Calculated properties

[DFT-HSE06] monoclinic HfO2 in P21/c, N on O's site next to S on O's site (remark: N_O–S_O(+5) may not be converged; the host may rearrange around N_O–S_O(+3); a level of N_O–S_O may be missing): (5+/3+) CTL above the VBM = 1.48 eV, (5+/3+) CTL below the CBM = 4.21 eV
[r2SCAN with HSE06 band edges] Ca2Al2Hf2O9 in Pbcn, O vacancy, site 8d at 0.01 0.23 0.93 (remark: further charges may be stable): (2+/0) CTL above the VBM = 3.89 eV, (2+/0) CTL below the CBM = 2.96 eV, (0/-) CTL above the VBM = 6.14 eV, (0/-) CTL below the CBM = 0.70 eV, (-/2-) CTL above the VBM = 6.25 eV, (-/2-) CTL below the CBM = 0.59 eV
[DFT-HSE06] InGeSe in R-3m, Sb incorporated on the Se sublattice (Sb_Se): (0/-) CTL above the VBM = 0.02 eV, (0/-) CTL below the CBM = 0.72 eV
[r2SCAN+rVV10 with HSE06 band edges] Ba2ZnBi2 in Ibam, C incorporated on the Bi sublattice (C_Bi) (remark: further charges may be stable): (+/-) CTL above the VBM = 0.06 eV, (+/-) CTL below the CBM = 0.49 eV
[r2SCAN with HSE06 band edges] HoCuS2 in Pnma, vacant S site (Va_S), on the 4c site with fractional coordinates (0.3, 0.25, 0.26) (remark: further charges may be stable; 4f levels left out): (2+/0) CTL above the VBM = 1.26 eV, (2+/0) CTL below the CBM = 1.37 eV
[DD-RSH-CAM] orthorhombic antiperovskite Ca3AsN, Li incorporated on the Ca sublattice (Li_Ca), crystallographic site 8d, x/a = 0.22, y/b = 0.02, z/c = 0.72: (0/-) CTL above the VBM = 0.00 eV, (0/-) CTL below the CBM = 1.92 eV
[DFT-r2SCAN] alpha-Ge, P–vacancy pair (E center) (Va_Ge–P_Ge): (0/-) CTL above the VBM = 0.05 eV, (-/2-) CTL above the VBM = 0.26 eV, (2-/3-) CTL above the VBM = 0.47 eV
[DFT-HSE06] Ba2HfTiO6 in P4mm, H interstitial (H_i) (remark: further charges may be stable): (+/0) CTL above the VBM = 3.37 eV, (+/0) CTL below the CBM = 0.68 eV
[DD-RSH-CAM] Na2Mg2NiH6 in Pnma, vacant H site (Va_H), crystallographic site 8d, x/a = 0.22, y/b = 0.48, z/c = 0.87: (+/0) CTL above the VBM = 1.10 eV, (+/0) CTL below the CBM = 2.24 eV, (0/-) CTL above the VBM = 2.27 eV, (0/-) CTL below the CBM = 1.08 eV
[DFT-HSE06] Ga7BN8 in Cm, O on N's site, site 4b at 0.08 0.28 0.53 (remark: further charges may be stable): (+/-) CTL above the VBM = 3.36 eV, (+/-) CTL below the CBM = 0.06 eV
[r2SCAN with HSE06 band edges] Y3CuSiS7 in P63, Cu-on-Si antisite (Cu_Si) (remark: further charges may be stable): (2-/3-) CTL above the VBM = 1.64 eV, (2-/3-) CTL below the CBM = 1.11 eV
[DD-RSH-CAM] Lu3B5O12 in Pmna, interstitial H: (+/-) CTL above the VBM = 6.29 eV, (+/-) CTL below the CBM = 2.70 eV
[r2SCAN with HSE06 band edges] Ba2Sc2(B2O5)(BO3)2 in C2/c, vacant O site (Va_O), 8f site, fractional coordinates 0.01, 0.22, 1.0 (remark: further charges may be stable): (2+/0) CTL above the VBM = 3.52 eV, (2+/0) CTL below the CBM = 1.80 eV
[DFT-HSE06] open-framework Si (Si24) in Cmcm, Ga on Si's site, site 8f at 0 0.43 0.16: (0/-) CTL above the VBM = 0.03 eV, (0/-) CTL below the CBM = 1.00 eV [measured: Si (Fd-3m): defect level above the valence band = 0.071 eV (for Ga, acceptor, substitutional); Si (phase not stated): defect level above the valence band = 0.071 eV (for Ga, 4.2 K, acceptor, optical ionisation energy, about 1e16 dopants per cm3, infrared absorption)]
[r2SCAN with HSE06 band edges] Zr3SiO8 in I-42m, vacant Zr site (Va_Zr), Wyckoff 4d, x = 0, y = 0.5, z = 0.25 (remark: further charges may be stable): (3-/4-) CTL above the VBM = 1.73 eV, (3-/4-) CTL below the CBM = 3.93 eV
[DFT-HSE06] Y3GaS6 in Cmc21, interstitial S (S_i): (2+/0) CTL above the VBM = 0.82 eV, (2+/0) CTL below the CBM = 2.27 eV, (0/2-) CTL above the VBM = 2.26 eV, (0/2-) CTL below the CBM = 0.83 eV
[r2SCAN with HSE06 band edges] PtIn6Ge2O9 in Fm-3m, F on O's site, site 4b at 0.5 0.5 0.5: (+/0) CTL above the VBM = 2.53 eV, (+/0) CTL below the CBM = 0.01 eV
[r2SCAN with HSE06 band edges] NaBa4Sb3O12 in Im-3m, vacant Na site (Va_Na) (remark: further charges may be stable): (0/-) CTL above the VBM = 0.68 eV, (0/-) CTL below the CBM = 2.90 eV
[r2SCAN+rVV10 with HSE06 band edges] ZnInAsTe in R3m, Al on Zn's site: (+/0) CTL above the VBM = 1.01 eV, (+/0) CTL below the CBM = 0.01 eV
[r2SCAN with HSE06 band edges] BaGeF6 in R-3m, Ga incorporated on the Ge sublattice (Ga_Ge) (remark: further charges may be stable): (0/-) CTL above the VBM = 2.69 eV, (0/-) CTL below the CBM = 5.87 eV
[r2SCAN with HSE06 band edges] GaAl3N4 in P-43m, Fe incorporated on the Ga sublattice (Fe_Ga): (2+/+) CTL above the VBM = 0.38 eV, (2+/+) CTL below the CBM = 4.25 eV, (+/0) CTL above the VBM = 0.93 eV, (+/0) CTL below the CBM = 3.70 eV, (0/-) CTL above the VBM = 3.73 eV, (0/-) CTL below the CBM = 0.90 eV
[DFT-HSE06] wurtzite ZnO in P63mc, Cl on O's site next to Cu on Zn's site: (+/0) CTL above the VBM = 2.06 eV, (+/0) CTL below the CBM = 0.47 eV
[DFT-HSE06] Ag2HgGeS4 in I-42m, Hg-on-Ag antisite (Hg_Ag): (+/0) CTL above the VBM = 1.22 eV, (+/0) CTL below the CBM = 0.01 eV
[DFT-r2SCAN] wurtzite AlN in P63mc, S on N's site next to Zr on Al's site: (2+/+) CTL above the VBM = 2.93 eV, (+/0) CTL above the VBM = 3.81 eV, (0/-) CTL above the VBM = 4.95 eV